Calculated properties

Crystal & Symmetry & System & Functional & Remark & Result \\
\hline
BaAuSb & P63/mmc & Y substituting for Ba, 1 in 8 & DFT-HSE06 & - & calculated gap between filled and empty levels 0.000 eV \\
SnVS$_2$Se$_2$ & #6 & freestanding sheet, 1 ML & DFT (LDA) & - & net moment 0.1 μB/atom \\
Au3ZnSn3 & R-3 & (11-20) surface, 7.9 Å film & sX-LDA & doubtful & density of states within about 0.2 eV of the Fermi level 0.338 states/eV per atom \\
InZnScLa & #131 & - & PBEsol+SOC & doubtful: it includes the strain energy of another functional's geometry & energy of formation -0.3 eV/atom \\
Zn$_3$Mg$_2$S$_3$Te$_2$ & #160 & - & MS1 & - & mean electron mass 0.22 m_e \\
Ga$_3$ZnY$_4$ & #44 & (100) face, 9.9 Å thick & DFT-r2SCAN & - & density of states within about 0.2 eV of the Fermi level 0.897 states/eV per atom \\
AlGa$_4$Y & #51 & Cd at the Al position, on 1 of 4 sublattice sites & DFT-PBEsol & - & density of states within about 0.4 eV of the Fermi level 0.365 states/eV per atom \\
Pd3Ni7 & C2/m & neutral Pd vacancy (next to 10 Ni and 2 Pd), 30-atom cell & DFT-r2SCAN & doubtful: the k-mesh, or the interpolation on it, may be too coarse & net spin moment of the cell 19.02 μB \\
WCoSrBaO$_6$ & #216 & neutral vacancy on the Sr sublattice, 40-atom simulation cell, with respect to the elemental phases & N12 & not the ground state; doubtful: it includes the strain energy of another functional's geometry & defect formation energy 6.6 eV \\
CaLaS2 & - & (110) film, about 12 Å thick ({100} on the underlying cubic axes), with Pb for the outermost Ca & DFT-PBEsol & - & work function 2.2 eV \\
InCoRhSc & #216 & (110) face, 11.0 Å thick & r2SCAN+rVV10 & doubtful & density of states within about 0.2 eV of the Fermi level 0.604 states/eV per atom \\
GaPtSr & #187 & Hg at the Ga position, on 1 of 8 sublattice sites & MACE-MPA-0 (machine-learned potential) & - & substitution energy 0.5 eV \\